Relaxed structures from a DFT study of Ti on In's site at the In core of the 30° Shockley partial in InP (F-43m)

They can include metastable forms and reference structures, such as a clean host or a free molecule. Learned potentials proposed many of the starting structures, and made any amorphous part.

The defect in the dipole's cell (In287P288Ti, charge +3), relaxed in r2SCAN:
576
Lattice="22.3452 -20.4671 0.9988 21.172 20.4671 -0.9253 0 0 16.707" pbc="T T T"
P 13.006 9.785 -0.401
P 27.517 9.78 -0.255
In 15.432 10.63 -0.281
In 29.91 10.65 -0.349
P 15.461 13.2 -0.263
P 17.896 6.39 -0.227
P 25.147 6.378 -0.19
In 20.312 7.23 -0.191
In 27.544 7.231 -0.246
P 20.285 9.785 -0.212
In 22.697 10.631 -0.205
P 22.699 13.186 -0.171
In 17.89 14.04 -0.184
In 25.106 14.036 -0.204
P 22.819 2.968 -0.097
In 25.212 3.829 -0.123
P 17.955 16.603 -0.098
P 25.129 16.59 -0.124
In 20.384 17.47 -0.072
In 15.865 0.444 0.039
P 13.527 -0.477 0.141
P 20.571 -0.425 0.055
In 22.978 0.419 0.051
In 20.714 -2.978 0.178
In 13.553 -3.03 0.292
In 27.979 -3.009 0.254
P 30.522 -7.243 0.404
P 32.965 -3.753 0.414
In 11.18 -6.558 0.479
In 32.938 -6.356 0.505
P 11.23 -4.046 0.491
P 8.741 -7.28 0.614
In 6.346 -3.006 0.732
In 35.408 -2.937 0.84
P 6.387 -0.444 0.865
In 4.052 0.467 0.982
P 42.914 -0.435 1.078
In 40.52 0.431 1.139
P 35.521 -0.38 1.23
P 4.404 3 1.238
In 6.858 3.827 1.301
P 6.919 6.385 1.42
In 35.925 3.909 1.506
P 35.968 6.449 1.548
P 9.973 -0.634 1.628
In 9.358 7.193 1.619
P 11.893 2.921 1.717
P 33.507 3.142 1.688
In 31.141 7.321 1.709
P 31.133 9.853 1.73
In 11.793 10.653 1.67
In 14.303 3.824 1.845
P 14.245 6.382 1.765
P 28.772 6.392 1.839
In 16.667 7.228 1.849
P 16.653 9.789 1.816
In 26.311 10.631 1.841
In 28.814 3.845 1.903
P 21.526 6.38 1.906
In 23.932 7.231 1.897
P 23.905 9.783 1.881
In 19.073 10.632 1.874
P 19.091 13.192 1.906
P 26.307 13.184 1.872
In 21.507 14.045 1.925
P 31.135 -0.464 2.05
P 19.189 2.979 1.958
P 26.436 2.978 1.977
In 21.596 3.828 1.977
P 21.562 16.603 2.011
In 23.976 17.468 1.989
In 12.245 0.41 2.142
In 19.363 0.431 2.142
In 26.629 0.437 2.131
In 21.934 -16.616 2.237
P 16.962 -0.421 2.188
P 24.233 -0.431 2.151
P 19.517 -17.481 2.281
P 22.001 -14.06 2.327
In 24.42 -13.212 2.338
In 22.003 -6.384 2.343
P 21.946 -3.827 2.272
In 17.11 -2.973 2.3
In 24.356 -2.986 2.287
In 33.417 0.684 2.313
In 17.207 -13.176 2.389
P 24.441 -10.651 2.371
P 17.205 -10.628 2.42
In 19.616 -9.783 2.372
In 26.862 -9.817 2.421
P 26.851 -7.252 2.391
P 19.592 -7.228 2.358
In 14.758 -6.392 2.444
P 29.224 -3.855 2.371
P 14.716 -3.839 2.407
In 31.636 -3.009 2.447
In 29.27 -6.424 2.473
In 9.963 -3.098 2.473
P 31.726 -10.695 2.566
In 12.379 -9.798 2.562
P 12.361 -7.255 2.605
P 34.162 -7.229 2.611
In 7.534 -6.433 2.711
In 36.596 -6.408 2.816
P 7.559 -3.883 2.771
In 7.817 0.428 2.798
P 36.653 -3.838 2.9
In 39.104 -3.01 2.997
P 2.958 -0.439 3.086
In 0.571 0.436 3.135
P 39.311 -0.453 3.21
In 36.929 0.398 3.295
P 8.132 2.927 3.375
P 37.089 2.97 3.55
In 10.591 3.719 3.744
P 10.583 6.304 3.729
In 34.776 7.286 3.653
In 32.376 4.008 3.81
P 32.339 6.523 3.794
In 12.999 7.204 3.836
P 13.006 9.781 3.776
In 29.923 10.672 3.832
In 27.553 7.241 3.927
P 27.529 9.791 3.92
In 15.431 10.628 3.895
P 15.457 13.196 3.912
P 30.053 2.838 3.955
P 15.529 2.972 3.971
In 17.953 3.821 4.029
P 17.888 6.379 3.951
P 25.153 6.386 3.984
In 20.304 7.227 3.987
P 20.285 9.785 3.965
In 22.698 10.638 3.972
P 22.713 13.196 4.005
In 17.884 14.036 3.996
In 25.123 14.054 3.973
Ti 30.303 0.419 4.113
P 22.822 2.974 4.074
In 25.211 3.837 4.051
P 17.945 16.597 4.086
P 25.186 16.615 4.052
In 20.369 17.462 4.109
P 20.605 -0.432 4.219
P 27.999 -0.346 4.236
In 15.668 0.428 4.237
In 22.994 0.426 4.212
P 23.124 -17.475 4.32
In 25.55 -16.615 4.331
In 18.32 -16.611 4.376
P 25.625 -14.058 4.429
In 20.805 -13.195 4.421
P 23.229 -7.22 4.438
In 18.384 -6.386 4.448
P 18.328 -3.833 4.382
P 25.616 -3.802 4.391
In 20.729 -2.983 4.353
In 28.04 -2.957 4.444
P 13.228 -0.431 4.367
P 18.39 -14.054 4.461
In 28.052 -13.219 4.5
P 28.087 -10.654 4.519
P 20.821 -10.635 4.457
In 16.006 -9.787 4.519
In 23.237 -9.784 4.456
P 15.98 -7.239 4.514
In 25.649 -6.377 4.469
In 13.479 -2.98 4.473
P 13.603 -10.646 4.614
In 30.516 -9.819 4.635
P 30.529 -7.238 4.577
P 32.985 -3.749 4.571
In 32.947 -6.351 4.671
In 11.115 -6.347 4.666
P 11.06 -3.759 4.684
P 8.734 -7.249 4.793
In 6.431 -2.999 4.901
In 35.45 -2.981 4.993
P 6.723 -0.439 4.991
In 4.277 0.426 5.128
In 33.469 0.679 5.145
P 42.87 -0.444 5.267
In 40.492 0.436 5.323
P 35.725 -0.448 5.41
P 4.438 2.98 5.404
In 6.881 3.811 5.459
In 35.955 3.92 5.649
P 6.929 6.374 5.583
P 35.979 6.457 5.726
In 9.362 7.193 5.788
In 11.793 10.654 5.844
P 11.841 2.886 5.924
P 33.559 3.117 5.872
P 14.23 6.359 5.947
In 31.137 7.312 5.902
P 31.131 9.846 5.91
In 14.273 3.793 6.034
In 28.825 3.797 6.04
P 28.776 6.356 5.992
In 16.655 7.216 6.026
P 16.647 9.78 5.993
In 26.308 10.626 6.013
P 19.193 2.979 6.13
P 26.432 2.967 6.137
In 21.598 3.829 6.148
P 21.526 6.381 6.08
In 23.932 7.229 6.07
P 23.902 9.781 6.057
In 19.069 10.627 6.051
P 19.091 13.189 6.082
P 26.299 13.177 6.053
In 21.508 14.045 6.098
In 23.98 17.478 6.15
P 31.345 -0.428 6.173
P 21.567 16.605 6.182
P 16.979 -0.431 6.284
P 24.216 -0.439 6.306
In 19.373 0.43 6.275
In 26.607 0.424 6.288
P 19.511 -17.477 6.449
In 21.927 -16.61 6.412
P 21.999 -14.054 6.502
In 24.417 -13.198 6.513
P 24.445 -10.64 6.546
P 19.591 -7.227 6.54
In 22.003 -6.386 6.522
P 14.715 -3.85 6.531
P 21.945 -3.829 6.453
In 17.108 -2.982 6.455
In 24.354 -2.992 6.462
In 17.216 -13.172 6.56
P 17.208 -10.624 6.603
In 19.619 -9.781 6.551
In 26.867 -9.805 6.597
P 26.865 -7.239 6.568
In 14.762 -6.401 6.6
In 29.287 -6.408 6.645
P 29.262 -3.833 6.556
In 31.679 -2.973 6.606
In 12.105 0.403 6.562
P 31.727 -10.695 6.74
In 12.377 -9.808 6.692
P 12.362 -7.265 6.692
P 34.162 -7.23 6.784
In 7.527 -6.446 6.903
In 9.927 -3.097 6.913
In 36.599 -6.423 6.998
P 7.527 -3.902 6.993
P 36.658 -3.854 7.083
In 39.102 -3.006 7.182
P 2.983 -0.426 7.183
In 7.675 0.444 7.224
In 0.588 0.438 7.266
P 39.31 -0.448 7.412
In 36.95 0.471 7.466
P 8.088 2.963 7.576
P 9.93 -0.625 7.738
P 37.109 3.012 7.719
In 34.774 7.317 7.819
In 10.56 3.738 7.941
In 32.354 3.957 7.943
P 10.574 6.318 7.908
P 32.364 6.486 7.969
In 12.995 7.207 8.013
P 13.005 9.784 7.951
In 29.909 10.646 8.012
P 15.557 2.977 8.144
P 17.894 6.391 8.127
In 27.55 7.214 8.086
P 20.283 9.786 8.143
P 27.519 9.766 8.087
In 15.433 10.625 8.075
In 22.694 10.633 8.147
P 15.462 13.194 8.095
In 25.104 14.037 8.149
P 22.817 2.968 8.245
P 30.02 2.995 8.157
In 17.967 3.839 8.199
In 25.211 3.824 8.223
P 25.148 6.373 8.156
In 20.309 7.231 8.162
P 22.697 13.188 8.183
In 17.89 14.039 8.173
P 25.127 16.591 8.231
In 30.153 0.454 8.287
P 17.956 16.603 8.265
In 20.386 17.47 8.287
P 27.799 -0.457 8.398
P 20.566 -0.426 8.394
In 15.862 0.444 8.389
In 22.972 0.418 8.379
P 23.13 -17.475 8.487
In 25.558 -16.616 8.491
In 20.713 -2.978 8.526
P 13.524 -0.478 8.492
In 18.35 -16.601 8.554
P 25.627 -14.059 8.594
P 18.396 -14.048 8.637
In 20.81 -13.196 8.599
P 20.821 -10.64 8.634
In 23.235 -9.797 8.635
P 23.218 -7.239 8.615
In 18.372 -6.378 8.625
In 25.634 -6.404 8.646
P 18.306 -3.823 8.558
P 25.581 -3.844 8.567
In 13.551 -3.031 8.644
In 27.995 -3.011 8.613
In 28.058 -13.23 8.666
P 28.088 -10.661 8.692
In 15.995 -9.775 8.694
P 15.962 -7.224 8.694
P 32.974 -3.763 8.746
P 13.58 -10.606 8.79
In 30.514 -9.824 8.81
P 30.525 -7.241 8.754
In 11.178 -6.56 8.832
In 32.944 -6.365 8.846
P 11.228 -4.047 8.844
P 8.74 -7.284 8.97
In 6.345 -3.005 9.087
In 35.426 -3.018 9.162
P 6.385 -0.443 9.221
In 4.05 0.467 9.34
P 42.923 -0.436 9.443
P 35.712 -0.452 9.53
In 40.533 0.434 9.502
P 4.401 3.001 9.592
In 6.857 3.828 9.655
In 35.992 3.946 9.82
P 6.917 6.385 9.773
In 33.554 0.684 9.939
P 35.98 6.474 9.89
P 9.973 -0.634 9.982
P 33.57 3.163 10.048
In 9.357 7.192 9.972
In 11.792 10.651 10.023
P 11.893 2.92 10.071
P 14.244 6.382 10.12
In 31.146 7.299 10.067
P 31.137 9.836 10.087
In 14.303 3.824 10.2
In 28.789 3.857 10.23
P 28.764 6.401 10.182
In 16.667 7.228 10.206
In 23.932 7.229 10.243
P 16.652 9.789 10.175
P 23.905 9.781 10.231
In 19.073 10.632 10.231
In 26.311 10.626 10.183
P 26.307 13.18 10.22
P 19.187 2.977 10.307
P 26.419 2.967 10.319
In 21.594 3.825 10.323
P 21.526 6.378 10.255
P 19.09 13.192 10.264
In 21.506 14.044 10.281
In 23.976 17.468 10.346
P 31.39 -0.437 10.435
P 21.561 16.603 10.37
P 16.959 -0.423 10.537
P 24.186 -0.444 10.482
In 12.246 0.41 10.496
In 19.358 0.429 10.485
In 26.571 0.42 10.464
P 19.523 -17.477 10.631
In 21.941 -16.615 10.59
P 21.934 -3.835 10.622
In 24.342 -2.997 10.636
P 22.004 -14.058 10.68
In 17.223 -13.167 10.735
In 24.424 -13.21 10.69
P 24.446 -10.65 10.724
In 19.619 -9.782 10.723
P 19.587 -7.229 10.709
P 26.862 -7.247 10.746
In 21.998 -6.39 10.695
P 29.251 -3.837 10.73
In 17.108 -2.975 10.651
P 17.207 -10.622 10.771
In 26.867 -9.813 10.773
In 14.757 -6.394 10.796
In 29.282 -6.411 10.824
P 14.714 -3.841 10.758
In 9.963 -3.098 10.826
In 31.675 -3.001 10.788
P 31.724 -10.695 10.92
In 12.378 -9.803 10.913
P 12.36 -7.259 10.957
P 34.16 -7.231 10.963
In 7.533 -6.431 11.064
P 7.559 -3.882 11.124
In 36.595 -6.42 11.176
In 7.818 0.429 11.152
P 36.645 -3.845 11.262
In 39.095 -3.011 11.354
P 2.954 -0.439 11.446
In 0.567 0.436 11.501
P 39.29 -0.447 11.571
In 36.942 0.489 11.646
P 8.133 2.928 11.728
P 37.103 3.026 11.902
In 34.786 7.287 12.004
In 10.592 3.719 12.098
P 10.583 6.305 12.083
P 32.365 6.483 12.144
P 13.004 9.784 12.132
In 32.323 3.961 12.152
In 12.999 7.206 12.191
In 29.924 10.672 12.18
P 15.532 2.972 12.325
P 29.993 3.007 12.331
P 17.89 6.376 12.305
P 25.148 6.386 12.333
In 20.308 7.223 12.34
In 27.542 7.254 12.27
P 20.288 9.781 12.319
P 27.526 9.801 12.268
In 15.429 10.632 12.254
In 22.7 10.634 12.324
P 15.451 13.202 12.278
In 25.126 14.049 12.324
P 22.813 2.971 12.422
In 17.957 3.818 12.383
In 25.201 3.837 12.395
P 22.715 13.193 12.358
In 17.881 14.039 12.352
P 17.934 16.603 12.445
P 25.188 16.611 12.405
In 30.132 0.474 12.499
In 20.363 17.463 12.466
P 27.783 -0.455 12.571
P 20.584 -0.437 12.567
In 15.673 0.427 12.592
In 22.968 0.422 12.553
P 23.122 -17.475 12.678
In 18.355 -16.597 12.732
In 25.549 -16.615 12.687
P 18.321 -3.837 12.734
P 25.573 -3.846 12.742
In 20.721 -2.989 12.704
P 13.232 -0.431 12.721
P 25.623 -14.059 12.783
P 18.393 -14.045 12.815
In 20.809 -13.195 12.775
P 20.816 -10.639 12.811
In 23.232 -9.798 12.809
P 23.211 -7.239 12.791
In 18.381 -6.389 12.801
In 25.629 -6.407 12.821
In 13.481 -2.981 12.826
In 27.986 -3.01 12.789
In 28.05 -13.22 12.853
P 28.085 -10.656 12.873
In 16.007 -9.787 12.872
P 15.977 -7.241 12.867
P 30.523 -7.241 12.933
P 32.967 -3.767 12.934
P 13.603 -10.647 12.967
In 30.512 -9.821 12.989
In 32.942 -6.367 13.029
In 11.117 -6.348 13.019
P 11.062 -3.76 13.037
P 8.736 -7.248 13.144
In 6.432 -2.998 13.254
In 35.417 -3.008 13.35
P 6.725 -0.439 13.345
In 4.28 0.426 13.482
P 42.845 -0.442 13.627
P 35.685 -0.437 13.711
In 40.462 0.439 13.696
P 4.439 2.98 13.759
In 6.881 3.811 13.813
P 6.929 6.375 13.937
In 35.986 3.942 14.025
P 35.978 6.471 14.087
In 9.362 7.194 14.142
In 33.535 0.689 14.237
P 33.559 3.17 14.238
In 31.139 7.31 14.239
In 11.792 10.657 14.201
P 11.844 2.886 14.277
P 14.231 6.359 14.3
P 16.649 9.779 14.347
P 31.134 9.844 14.254
In 14.276 3.793 14.387
In 28.769 3.875 14.41
P 21.529 6.377 14.435
P 28.755 6.415 14.355
In 16.657 7.216 14.379
In 23.934 7.228 14.424
P 23.904 9.779 14.41
In 19.071 10.626 14.403
In 26.309 10.626 14.368
P 19.092 13.188 14.433
P 26.301 13.176 14.406
P 19.197 2.976 14.487
P 26.405 2.972 14.49
In 21.603 3.824 14.506
In 21.509 14.043 14.451
P 21.568 16.603 14.533
In 23.982 17.476 14.501
P 16.983 -0.432 14.642
P 31.365 -0.448 14.624
In 19.378 0.428 14.637
In 26.53 0.424 14.625
P 24.157 -0.449 14.661
P 19.506 -17.477 14.816
In 21.927 -16.612 14.773
P 21.929 -3.838 14.807
In 17.109 -2.983 14.811
In 24.337 -3 14.814
P 21.996 -14.056 14.859
In 17.221 -13.168 14.92
In 24.414 -13.203 14.869
P 24.441 -10.645 14.901
In 19.617 -9.783 14.905
P 19.584 -7.231 14.894
P 26.857 -7.247 14.922
In 21.995 -6.393 14.876
P 14.716 -3.85 14.886
P 29.242 -3.84 14.905
In 12.109 0.403 14.916
P 17.205 -10.622 14.958
In 12.379 -9.808 15.047
In 26.864 -9.812 14.953
P 12.364 -7.266 15.046
In 14.763 -6.401 14.955
In 29.278 -6.414 15.003
In 31.665 -3.01 14.98
P 31.726 -10.694 15.094
P 34.156 -7.225 15.147
In 7.528 -6.445 15.254
P 7.529 -3.901 15.345
In 9.929 -3.097 15.266
In 36.588 -6.402 15.36
P 36.626 -3.826 15.458
In 39.08 -3.005 15.539
P 2.982 -0.428 15.533
In 0.586 0.436 15.616
In 7.679 0.445 15.577
P 39.24 -0.441 15.774
In 36.868 0.47 15.9
P 8.089 2.963 15.929
P 9.933 -0.625 16.091
P 37.088 3.013 16.1
In 34.771 7.316 16.192
In 10.561 3.739 16.294
In 32.322 3.979 16.346
P 10.575 6.319 16.261
P 32.353 6.503 16.315
In 12.996 7.208 16.366
P 15.559 2.977 16.498
P 29.984 3.022 16.49
In 30.059 0.491 16.617
In 17.97 3.838 16.555
P 27.732 -0.46 16.719
P 23.131 -17.477 16.845
In 25.559 -16.617 16.846
In 18.335 -16.605 16.921
P 25.627 -14.06 16.95
P 18.307 -3.823 16.915
P 25.569 -3.848 16.917
P 18.389 -14.052 16.997
In 20.803 -13.199 16.956
In 28.057 -13.231 17.021
P 28.086 -10.663 17.048
P 20.816 -10.644 16.989
In 23.231 -9.8 16.989
P 15.963 -7.224 17.05
P 23.211 -7.243 16.968
In 18.372 -6.379 16.981
In 25.626 -6.408 16.998
P 13.579 -10.606 17.147
In 15.994 -9.775 17.052
In 30.513 -9.824 17.165
